Calculated properties

Mn2SnSiO6 (space group P-1); r²SCAN+U+rVV10; largest atomic moment 4.10 μB; magnetisation 0.00 T; lead of parallel spins over the best other order -46 meV per magnetic atom
ReCuN2(10-12) surface (space group P6_3/mmc); r2SCAN; surface energy 2.40 J/m2
Fe6SiB(010) surface (space group P2_1/m); r2SCAN; work function 3.73 eV
InCuO (space group P3); r2SCAN; density 7.80 g/cm³
Ru3O8 (space group Cmmm); r2SCAN; energy of formation -0.93 eV/atom
B3P3N8 (space group P-4); HSE06; energy of formation -0.50 eV/atom
Ir6NbTa (space group P4/mmm); the RPA on the bulk modulus (on r²SCAN's orbitals); bulk modulus by the RPA 343 GPa
Li4Ti5Sb2Te5 (space group R-3m); r2SCAN; net moment 0.00 μB/atom
GeMo2N4 (space group Amm2); r2SCAN; volume 11.4 Å³/atom
FeScAsTe (space group P3m1); r2SCAN; computed band gap 0.00 eV
KYGe (space group Pnma); HSE06; computed band gap 1.46 eV
pentavanadium trisilicide (V5Si3) (space group I4/mcm); r2SCAN; energy of formation -0.62 eV/atom; vs experiment: formation enthalpy = -395 kJ/mol
Ru3V2Si (space group P-3m1); r2SCAN; largest atomic moment 0.70 μB; magnetisation 0.00 T; size of the spin polarisation at Fermi level 0.00 %; lead of parallel spins over the best other order -18 meV per magnetic atom
Ca2SBr2 (space group P-3m1); r²SCAN+rVV10; volume 28.1 Å³/atom
Sb3Te7 (space group R-3m); r²SCAN+rVV10; volume 32.3 Å³/atom
AlFe3Ti2 (space group Cmcm); r2SCAN; shear modulus 89 GPa; Young's modulus 218 GPa